{"formula": "intermetallic La2Pd3Zn", "sg": "Fmmm, #69", "xc": "r2SCAN meta-GGA", "nearest-neighbour Pd–Zn distance [Å]": 2.50, "nearest-neighbour La–Pd distance [Å]": 3.13}
{"formula": "Ca6Au5Bi", "sg": "Cmmm", "xc": "r2SCAN meta-GGA", "worst-axis ρ0λ [×10⁻¹⁶ Ω m²]": 25.7}
{"formula": "AgPdSbO4", "sg": "Imma, #74", "xc": "r2SCAN+SOC", "energy separation of the spin-split valence bands [meV]": 0.00, "spin-splitting parameter α of the valence band [eV Å]": 0.00, "CB spin splitting [meV]": 0.00, "spin-splitting parameter α of the conduction band [eV Å]": 0.00}
{"formula": "intermetallic Ti8Pd3Ag", "sg": "P4/mmm, #123", "xc": "r2SCAN meta-GGA", "worst-axis ρ0λ [×10⁻¹⁶ Ω m²]": 27.3}
{"formula": "manganese iron germanide (MnFeGe)", "sg": "P-3m1, #164", "xc": "r2SCAN meta-GGA", "number of electrons in occupied 3d states per Mn atom": 5.7, "occupied Mn 3d band centre relative to EF [eV]": -3.09, "number of electrons in occupied 3d states per Fe atom": 6.9, "occupied Fe 3d band centre relative to EF [eV]": -2.34, "number of electrons in occupied 4s states per Ge atom": 1.5, "occupied Ge 4s band centre relative to EF [eV]": -9.83}
{"formula": "intermetallic Cs2In3", "sg": "I4/mmm, #139", "xc": "r2SCAN meta-GGA", "g(EF) [per eV per atom]": 0.031}
{"formula": "PtSi2", "sg": "Cmce", "xc": "r2SCAN meta-GGA", "wavelength at the reflectance minimum [nm]": 480, "dip reflectance [%]": 42}
{"formula": "ZnMn2(PO4)2", "sg": "C2/c, #15", "xc": "r2SCAN+U", "electron m* (∥ b) [m₀]": 0.46, "effective mass of electrons in the plane perpendicular to that direction [m₀]": 0.49}
{"formula": "actinium manganese scandium oxide (Ac2MnScO6)", "sg": "P4/mmm, #123", "xc": "r2SCAN+U", "lightness in the CIE L*a*b* color space": 39, "a* (CIELAB colour)": -1, "CIELAB b* (+ yellow, − blue)": -7, "C*": 7}
{"formula": "NiV2Se5", "sg": "Cmcm", "xc": "r2SCAN+rVV10", "net magnetization [Bohr magnetons per atom]": 0.00}
{"formula": "cesium ytterbium bismuth arsenide (Cs2Yb2BiAs)", "sg": "P4mm, #99", "xc": "HSE06 hybrid DFT", "calculated Eg (direct) [eV]": 1.52, "calculated band gap with SOC [eV]": 1.00, "calculated Eg^dir (with SOC) [eV]": 1.02}
{"formula": "lanthanum beryllium aluminum sulfide (La3BeAlS7)", "sg": "P6_3, #173", "xc": "r2SCAN meta-GGA", "elastic constant C11 [GPa]": 108, "elastic constant C12 [GPa]": 35.9, "elastic constant C13 [GPa]": 38.8, "elastic constant C33 [GPa]": 83.4, "elastic constant C44 [GPa]": 34.0}